[r²SCAN] Ru (P63/mmc), Zn migration by the vacancy mechanism, hcp, on Ru's site, paired with a vacancy of Ru: migration barrier (in all three dimensions) = 2.14 eV, top of the highest hop in which the guest moves = 0.92 eV, activation energy of diffusion = 4.72 eV, vacancy formation energy = 2.89 eV, solute-vacancy binding energy (positive if they attract) = 0.31 eV
[r²SCAN] polar orthorhombic hafnium oxide, interstitial carbon (C_i) diffusion, +4 charge state (remark: this method missed its lab check): migration barrier (along [0 0 1]) = 0.84 eV
[HSE] wurtzite beryllium oxide (P63mc), interstitial zirconium (Zr_i) diffusion, +2 charge state (remark: If the spin changes on the way, to 2 unpaired electrons, the barrier in r2SCAN could be as low as 1.98 eV): migration barrier (within the (0 0 1) plane) = 2.03 eV
[RPA+ on r2SCAN's orbitals] SiC, Pd migration by the interstitial mechanism, 3C, charge +1, unpaired electrons: 1 (remark: The program warned of lost_moment; this method missed its lab check): migration barrier (in all three dimensions) = 1.54 eV